First-principles data

Calculations on the (10-12) surface of ScPdAs (space group P63mc) with r2SCAN+rVV10 yield a surface energy of 1.4 J/m². Calculations on LaLu2Cu3Si3 (space group P-6m2) with r2SCAN yield a formation energy of -0.7 eV per atom.